We ran DFT-r2SCAN on Y₂Cu₂Sn in Cmmm, #65 and found that its Vzz at the Sn nucleus is 15.3 ×10²¹ V/m² and its EFG asymmetry (Sn) is 0.33.
We ran r²SCAN+rVV10 on K₃Bi₅Cu₂S₁₀ in Pnnm, #58 and found that its Vzz at the Cu nucleus is 6.11 ×10²¹ V/m², its EFG asymmetry (Cu) is 0.06, its magnitude of the Cu quadrupole coupling constant is 32.5 MHz and its Cu NQR frequency ν_NQR (highest line) is 16.3 MHz.
We ran DFT-r2SCAN on Hf₂Co₂Ir in P4/mbm, #127 and found that its Vzz at the Hf nucleus is -8.07 ×10²¹ V/m², its EFG asymmetry (Hf) is 0.24, its magnitude of the Hf quadrupole coupling constant is 657 MHz, its Hf NQR frequency ν_NQR (highest line) is 140 MHz, its Vzz at the Co nucleus is 3.15 ×10²¹ V/m² and its EFG asymmetry (Co) is 0.65.
When Y₃Co₂Si₇ in Cmmm, #65 is calculated with DFT-r2SCAN, the Vzz at the Co nucleus is 0.97 ×10²¹ V/m², the EFG asymmetry (Co) is 0.68, the magnitude of the Co quadrupole coupling constant is 9.84 MHz and the Co NQR frequency ν_NQR (highest line) is 2.01 MHz.
We ran DFT-r2SCAN on LuBiO₃ in R3̄, #148 and found that its Vzz at the Lu nucleus is 6.09 ×10²¹ V/m², its EFG asymmetry (Lu) is 0.00, its magnitude of the Lu quadrupole coupling constant is 514 MHz, its Lu NQR frequency ν_NQR (highest line) is 110 MHz, its Vzz at the Bi nucleus is -31.8 ×10²¹ V/m² and its EFG asymmetry (Bi) is 0.00.
We ran r²SCAN+rVV10 on NaClO₂·3H₂O in P1̄, #2 and found that its Vzz at the Na nucleus is 0.46 ×10²¹ V/m², its EFG asymmetry (Na) is 0.90, its magnitude of the Na quadrupole coupling constant is 1.16 MHz, its Na NQR frequency ν_NQR (highest line) is 0.654 MHz, its Vzz at the Cl nucleus is -52.8 ×10²¹ V/m² and its EFG asymmetry (Cl) is 0.47.
When FeTi2O2(PO4)2 in P21/c is calculated with r²SCAN+U, the Vzz at the P nucleus is 0.65 ×10²¹ V/m² and the EFG asymmetry (P) is 0.21.
We ran DFT-r2SCAN on CaMg₄Zn₂ in Cmmm, #65 and found that its Vzz at the Ca nucleus is 0.65 ×10²¹ V/m², its EFG asymmetry (Ca) is 0.23, its magnitude of the Ca quadrupole coupling constant is 0.638 MHz, its Ca NQR frequency ν_NQR (highest line) is 0.136 MHz, its Vzz at the Zn nucleus is -2.56 ×10²¹ V/m² and its EFG asymmetry (Zn) is 0.57.